Simulation summary

niobium indium antimonide Nb6InSb [Pm-3], (110) surface plane, half a plane of InSb termination above 2 Nb by r²SCAN => work function Φ 4.23 eV
Ca-In-Al compound Ca5InAl2 [I4/mcm], (110) surface plane, half a plane of Ca termination above Ca2In2 by r²SCAN => work function Φ 3.04 eV
iron silicide Fe3Si4 [C2/m], (100) surface plane, Si termination above Fe by r²SCAN => work function Φ 4.70 eV
iron gallium boride Fe6Ga2B [P-62m], (0001) surface plane, Fe3Ga2 termination above Fe3B by r²SCAN => work function Φ 4.20 eV
tungsten molybdenum nickel boride WMoNiB2 [Imm2], (011) surface plane, half a plane of Ni termination above MoB by r²SCAN => work function Φ 4.56 eV
SrAu2Al [Pnma], (101) surface, ending in Au over Sr and Au by r²SCAN => work function Φ 2.89 eV
Pd3Ag2S [P4132], (111) surface, ending in 3 Ag over Ag, 3 Pd (out of Pd3S) and Ag by r²SCAN => work function Φ 4.45 eV
strontium lanthanum telluride SrLa3Te4 [Cmmm], (010) surface plane, SrLaTe2 termination above La2Te2 by r²SCAN+rVV10 => work function Φ 2.51 eV
Mg-Ni-Ir compound MgNiIr [Imma], (001) surface plane, Mg termination above 2 Ir by r²SCAN => work function Φ 4.03 eV
Ca-La-Rh compound Ca2LaRh [Cmcm], (021) surface plane, La termination above Rh by r²SCAN => work function Φ 2.61 eV
titanium silicide Ti5Si4 [P41212], (001) surface plane, Ti termination above Ti and Si by r²SCAN => work function Φ 3.52 eV
ZrTiAs [I4/mmm], (103) surface, ending in As over Zr by r²SCAN => work function Φ 4.25 eV